{"compound": "MgCl2/antimonene van der Waals heterostructure", "method": "r2SCAN+rVV10", "binding energy [meV/Å²]": 8.37, "spacing [Å]": 3.91, "interface dipole [eV]": -0.0914}
{"compound": "BiOCl/GaSe van der Waals heterostructure", "method": "r2SCAN+rVV10", "binding energy [meV/Å²]": 11.4, "spacing [Å]": 3.49, "interface dipole [eV]": -0.0157}
{"compound": "MgBr2/WTe2 van der Waals heterostructure", "method": "r2SCAN+rVV10", "binding energy [meV/Å²]": 11.9, "spacing [Å]": 3.72, "interface dipole [eV]": -0.114}
{"compound": "CF/SnS van der Waals heterostructure", "method": "r2SCAN+rVV10", "binding energy [meV/Å²]": 13.0, "spacing [Å]": 3.15}
{"compound": "HfS2/ZrSSe van der Waals heterostructure", "method": "r2SCAN+rVV10", "binding energy [meV/Å²]": 13.8, "spacing [Å]": 3.37, "interface dipole [eV]": -0.0126}
{"compound": "HfS3 on ZrSe3", "method": "r2SCAN+rVV10", "binding energy [meV/Å²]": 16.1, "spacing [Å]": 3.49, "interface dipole [eV]": 5e-05}
{"compound": "MgI2/MoSi2N4 van der Waals heterostructure", "method": "r2SCAN+rVV10", "binding energy [meV/Å²]": 13.3, "spacing [Å]": 3.58, "interface dipole [eV]": 0.0392}
{"compound": "ScOBr on MoSSe", "method": "r2SCAN+rVV10", "binding energy [meV/Å²]": 12.3, "spacing [Å]": 3.56, "interface dipole [eV]": -0.0594}
{"compound": "InOCl/arsenene van der Waals heterostructure", "method": "r2SCAN+rVV10", "binding energy [meV/Å²]": 9.27, "spacing [Å]": 3.52, "interface dipole [eV]": 0.00374}
{"compound": "WSi2N4/ZrNCl van der Waals heterostructure", "method": "r2SCAN+rVV10", "binding energy [meV/Å²]": 17.3, "spacing [Å]": 3.25, "interface dipole [eV]": 0.00748}
{"compound": "CH/HgI2 van der Waals heterostructure", "method": "r2SCAN+rVV10", "binding energy [meV/Å²]": 9.61, "spacing [Å]": 2.92, "interface dipole [eV]": -0.0473}
{"compound": "CaI2 on CdI2", "method": "r2SCAN+rVV10", "binding energy [meV/Å²]": 8.14, "spacing [Å]": 3.86, "interface dipole [eV]": -0.0114}
{"compound": "BiITe/MgAl2Se4 van der Waals heterostructure", "method": "r2SCAN+rVV10", "binding energy [meV/Å²]": 11.1, "spacing [Å]": 3.70, "interface dipole [eV]": 0.0741}
{"compound": "PtSeS/PdS2 van der Waals heterostructure", "method": "r2SCAN+rVV10", "binding energy [meV/Å²]": 16.1, "spacing [Å]": 3.16, "interface dipole [eV]": 0.193}
{"compound": "Mo0.5W0.5Te2/MoSe2 van der Waals heterostructure", "method": "r2SCAN+rVV10", "binding energy [meV/Å²]": 17.4, "spacing [Å]": 3.70, "interface dipole [eV]": -0.0958}
{"compound": "AlOCl on WSi2N4", "method": "r2SCAN+rVV10", "binding energy [meV/Å²]": 15.4, "spacing [Å]": 3.26, "interface dipole [eV]": -0.0278}